| formula | symmetry | system | functional | remark | result | experiment |
|---|---|---|---|---|---|---|
| tetragonal CaZn3Ga | I4mm, #107 | tin dopant on a gallium site, site fraction 1/5 | r2SCAN | - | unit-cell edge length a 4.207 Å; lattice parameter c 10.76 Å; average of the 5 shortest interatomic distances from the doping site 2.693 Å; relative change in mean atomic volume 2.165 % | - |
| tetragonal In4GeS3 | I4/mmm, #139 | - | r2SCAN | - | unit-cell edge length a 5.620 Å; lattice parameter c 11.21 Å | - |
| trigonal Pt2Al3 | P-3m1, #164 | - | r2SCAN | - | unit-cell edge length a 4.213 Å; lattice parameter c 5.186 Å | a = 4.208, c = 5.172 Å (Ni2Al3 type) |
| MgCo | Fd-3m | Mn substituting for Co (site 1 of 2), 1 in 12 | PBEsol | doubtful | unit-cell edge length a 11.19 Å; average of the 6 shortest interatomic distances from the doping site 2.370 Å; relative change in mean atomic volume -0.510 % | - |
| cubic BaFeO3 | Pm-3m | Mn substituting for Fe, 1 in 7 | r2SCAN | doubtful: the cells may differ in a second way, such as a distortion that only some of them made, so their differences needn't come from the stated change | unit-cell edge length a 3.953 Å; relative change in mean atomic volume 1.028 % | - |
| Ta5Mo | P-3m1 | - | r2SCAN | - | unit-cell edge length a 4.633 Å; lattice parameter c 5.682 Å | - |
| orthorhombic indium monoselenide | Pmmn, #59 | lead dopant on an indium site (6-fold site), site fraction 1/12 | r2SCAN | - | unit-cell edge length a 4.143 Å; cell length b 14.99 Å; lattice parameter c 5.511 Å; average of the 6 shortest interatomic distances from the doping site 3.142 Å; relative change in mean atomic volume 1.688 % | - |
| orthorhombic Li2MgCl4 | Cmmm, #65 | antimony dopant on a magnesium site, site fraction 1/4 | r2SCAN | - | unit-cell edge length a 7.323 Å; cell length b 10.33 Å; lattice parameter c 3.780 Å; average of the 6 shortest interatomic distances from the doping site 2.830 Å; relative change in mean atomic volume 5.992 % | - |
| tetragonal HfNi2Si2 | I4/mmm, #139 | arsenic dopant on a silicon site, site fraction 1/18 | r2SCAN | - | unit-cell edge length a 3.733 Å; lattice parameter c 9.618 Å; average of the 5 shortest interatomic distances from the doping site 2.313 Å; relative change in mean atomic volume 0.441 % | - |
| cubic Nb3Al2C | P4_132, #213 | chromium dopant on a niobium site, 8.33% Cr-doped | r2SCAN | - | unit-cell edge length a 7.065 Å; average of the 2 shortest interatomic distances from the doping site 2.107 Å; relative change in mean atomic volume -1.269 % | - |
| Sr2Pd2Ga | - | (100) film, about 10 Å thick (on the ordered crystal's own axes) | PBEsol | - | unit-cell edge length a 5.938 Å; cell length b 7.995 Å; average nearest-neighbor distance ⟨dNN⟩ 2.709 Å; height difference Δz between the highest and lowest atoms 8.308 Å | - |
| In2ZrF6 | P-3m1 | - | r²SCAN+rVV10 | - | unit-cell edge length a 6.101 Å; lattice parameter c 4.894 Å | - |
| orthorhombic CuRhSiS4 | Imma, #74 | - | r2SCAN | - | unit-cell edge length a 6.839 Å; cell length b 6.992 Å; lattice parameter c 9.654 Å | - |
| orthorhombic chrome carbide | Cmcm, #63 | antimony dopant on a chromium site (site 1 of 2), site fraction 1/18 | r2SCAN | - | unit-cell edge length a 2.783 Å; cell length b 9.249 Å; lattice parameter c 7.111 Å; average of the 4 shortest interatomic distances from the doping site 2.271 Å; relative change in mean atomic volume 3.817 % | - |
| PdSnTe4 | P2/m | - | r2SCAN | - | unit-cell edge length a 5.617 Å; cell length b 4.170 Å; lattice parameter c 7.203 Å | - |
| MgCu4In | F-43m | Fe substituting for Cu, 1 in 16 | r2SCAN | - | unit-cell edge length a 7.000 Å; average of the 6 shortest interatomic distances from the doping site 2.471 Å; relative change in mean atomic volume 0.599 % | - |